According to r²SCAN with spin–orbit coupling + Boltzmann transport with a constant mean free path, Sb [Pm-3m] (r2SCAN structure) (remark: the same calculation in r2SCAN missed its lab check; without dispersion, so weakly bound layers or chains may lie too far apart; the lattice has imaginary phonons at 295 K in one or more functionals) has a low-field ordinary Hall constant at 295 K (positive if hole-like) of 0.153 ×10⁻¹⁰ m³/C.

At the LAK + Boltzmann transport with a constant mean free path level, monoclinic BaRh2Si2 [No. 14] (r2SCAN-optimized geometry with lattice parameters b < c < a) (remark: the same calculation in r2SCAN missed its lab check; the mean Hall coefficient's sign depends on the scattering that is assumed; so anisotropic that a polycrystal's value can lie far from the mean) shows an orientation-averaged normal Hall coefficient at 295 K (low field, negative for n-type conduction) of 0.482 ×10⁻¹⁰ m³/C.

According to PBEsol + Boltzmann transport with a constant relaxation time, tetragonal Cu2As [No. 129] (structure optimized with r2SCAN) (remark: the same calculation in r2SCAN missed its lab check on Hall coefficients for a constant mean free path) has an ordinary low-field Hall coefficient R_H for B ∥ a at 295 K (negative for electrons) of 0.688 ×10⁻¹⁰ m³/C, a low-field ordinary Hall coefficient R_H at 295 K for B ∥ c of 1.45 ×10⁻¹⁰ m³/C and an orientation-averaged normal Hall coefficient at 295 K (low field, negative for n-type conduction) of 0.941 ×10⁻¹⁰ m³/C.

At the r²SCAN + Boltzmann transport with a constant mean free path level, tetragonal SrRu2As2 [No. 139] (structure optimized with r2SCAN) (remark: this method missed its lab check; the mean Hall coefficient's sign depends on the scattering that is assumed; the bands' parts of the mean Hall coefficient nearly cancel, so unequal scattering could change even its sign) shows an ordinary low-field Hall coefficient R_H for B ∥ a at 295 K (negative for electrons) of 4.80 ×10⁻¹⁰ m³/C, a low-field ordinary Hall coefficient R_H at 295 K for B ∥ c of -6.14 ×10⁻¹⁰ m³/C and an orientation-averaged normal Hall coefficient at 295 K (low field, negative for n-type conduction) of 1.16 ×10⁻¹⁰ m³/C.

According to LAK + Boltzmann transport with a constant mean free path, K2Mg5Sn3 [I4/mmm] (r2SCAN structure) (remark: the same calculation in r2SCAN missed its lab check; a component's sign depends on the scattering that is assumed; so anisotropic that a polycrystal's value can lie far from the mean) has an ordinary low-field Hall coefficient R_H for B ∥ a at 295 K (negative for electrons) of -18.0 ×10⁻¹⁰ m³/C, a low-field ordinary Hall coefficient R_H at 295 K for B ∥ c of 23.2 ×10⁻¹⁰ m³/C and an orientation-averaged normal Hall coefficient at 295 K (low field, negative for n-type conduction) of -4.24 ×10⁻¹⁰ m³/C.

At the r²SCAN + Boltzmann transport with a constant relaxation time level, tetragonal ZrNi4P2 [No. 136] (structure optimized with r2SCAN) (remark: this method missed its lab check on Hall coefficients for a constant mean free path) shows an ordinary low-field Hall coefficient R_H for B ∥ a at 295 K (negative for electrons) of 0.988 ×10⁻¹⁰ m³/C, a low-field ordinary Hall coefficient R_H at 295 K for B ∥ c of 2.57 ×10⁻¹⁰ m³/C and an orientation-averaged normal Hall coefficient at 295 K (low field, negative for n-type conduction) of 1.51 ×10⁻¹⁰ m³/C.

At the r²SCAN + Boltzmann transport with a constant mean free path level, 9R Li [No. 166] (structure optimized with r2SCAN) (remark: this method missed its lab check) shows an ordinary low-field Hall coefficient R_H for B ∥ a at 295 K (negative for electrons) of -1.16 ×10⁻¹⁰ m³/C, a low-field ordinary Hall coefficient R_H at 295 K for B ∥ c of -0.857 ×10⁻¹⁰ m³/C and an orientation-averaged normal Hall coefficient at 295 K (low field, negative for n-type conduction) of -1.06 ×10⁻¹⁰ m³/C.

According to PBEsol + Boltzmann transport with a constant mean free path, cubic Li2MgPb [No. 225] (structure optimized with r2SCAN) (remark: the same calculation in r2SCAN missed its lab check; the mean Hall coefficient's sign depends on the scattering that is assumed) has a low-field ordinary Hall constant at 295 K (positive if hole-like) of 0.479 ×10⁻¹⁰ m³/C.

At the r²SCAN with spin–orbit coupling + Boltzmann transport with a constant relaxation time level, Heusler LiRhGa2 (structure optimized with r2SCAN) (remark: the same calculation in r2SCAN missed its lab check on Hall coefficients for a constant mean free path) shows a low-field ordinary Hall constant at 295 K (positive if hole-like) of 0.976 ×10⁻¹⁰ m³/C.

According to PBEsol + Boltzmann transport with a constant mean free path, CsRu2As2 [I4/mmm] (r2SCAN structure) (remark: the same calculation in r2SCAN missed its lab check; so anisotropic that a polycrystal's value can lie far from the mean) has an ordinary low-field Hall coefficient R_H for B ∥ a at 295 K (negative for electrons) of 3.63 ×10⁻¹⁰ m³/C, a low-field ordinary Hall coefficient R_H at 295 K for B ∥ c of 4.59 ×10⁻¹⁰ m³/C and an orientation-averaged normal Hall coefficient at 295 K (low field, negative for n-type conduction) of 3.95 ×10⁻¹⁰ m³/C.

At the r²SCAN + Boltzmann transport with a constant mean free path level, tetragonal Zr9Pt11 [No. 87] (structure optimized with r2SCAN) (remark: this method missed its lab check; the mean Hall coefficient's sign depends on the scattering that is assumed; the bands' parts of the mean Hall coefficient nearly cancel, so unequal scattering could change even its sign) shows an ordinary low-field Hall coefficient R_H for B ∥ a at 295 K (negative for electrons) of -0.627 ×10⁻¹⁰ m³/C, a low-field ordinary Hall coefficient R_H at 295 K for B ∥ c of 1.31 ×10⁻¹⁰ m³/C and an orientation-averaged normal Hall coefficient at 295 K (low field, negative for n-type conduction) of 0.018 ×10⁻¹⁰ m³/C.

At the HSE06 + Boltzmann transport with a constant mean free path level, monoclinic Ni3Te2 [No. 11] (r2SCAN cell and atomic positions, with c > a > b) (remark: the same calculation in r2SCAN missed its lab check; a component's sign depends on the scattering that is assumed) shows an orientation-averaged normal Hall coefficient at 295 K (low field, negative for n-type conduction) of 1.31 ×10⁻¹⁰ m³/C.